Computed values

SevenNet-l3i5 (machine-learned potential) predicts that MgRh2Ni (space group I-4m2) has a formation energy per atom of -0.17 eV per atom.